| Formula | Symmetry | System | Method | Remark | Result | experiment |
|---|---|---|---|---|---|---|
| beta-Sn(110) slab | - | 4.2 Å film | DFT (PBE) | doubtful | density of states N(E) averaged over approximately E_F ± 0.2 eV 0.661 states/eV per atom | - |
| Ti12BCSi4 | P-62m, no. 189 | - | LAK | doubtful: it includes the strain energy of another functional's geometry | enthalpy of mixing ΔH_mix from the P-62m end members Ti6BSi2 and Ti6CSi2 -3.932 meV atom⁻¹ | - |
| CsRbHfF6 | P3m1, no. 156 | - | DFT (PBE) | - | mean electronic dielectric constant ε_∞ 2.166; zero-frequency electronic refractive index (directional average) 1.472; extraordinary minus ordinary refractive index -0.018 | - |
| rock-salt InN | Fm-3m | (001) surface, 9.3 Å film | DFT (PBEsol) | - | nearest-neighbor distance averaged over all atoms 2.306 Å; slab thickness between the outermost nuclei 6.950 Å; shortest interatomic distance 2.302 Å | - |
| cuprite Cu2O | - | Pd_Cu, 1 in 16 | DFT (PBE) | doubtful: it includes the strain energy of another functional's geometry | substitution energy E_sub 0.40 eV | - |
| ordered Ge0.125Si0.875 | R3, no. 146 | - | DFT (PBEsol) | - | lattice parameter a 9.393 Å; lattice parameter c 5.743 Å | - |
| NiAs-type VP | P63/mmc | (10-10) surface, 8.0 Å film | PW91 | - | density of states N(E) averaged over approximately E_F ± 0.2 eV 0.919 states/eV per atom | - |
| TiCoSi(100) slab | Pnma, no. 62 | 9.1 Å film | r2SCAN meta-GGA | doubtful: it includes the strain energy of another functional's geometry | surface formation energy 2.83 J/m^2 | - |
| Mg6As2PBr3 | R32, no. 155 | - | DFT (PBEsol) | - | m_e* 0.20 m0 | - |
| ordered In0.5Ga0.5Se | R3m, no. 160 | sheet, 2 layers | PBE0@PBE | - | theoretical band gap 2.28 eV | - |
| MgTe | - | (001) film, about 12 Å thick, with Se for the outermost Te | DFT (PBE) | - | nearest-neighbor distance averaged over all atoms 2.721 Å; out-of-plane distance between the outermost atoms 8.915 Å; distance from a substituted site to the nearest host atom in the film 2.650 Å | - |
| C40 NbSi2 | P6222 | (0001) surface, 4.4 Å film | DFT (PBEsol) | - | vacuum work function 4.37 eV | NbSi2 (P6222): work function = 4.2 eV |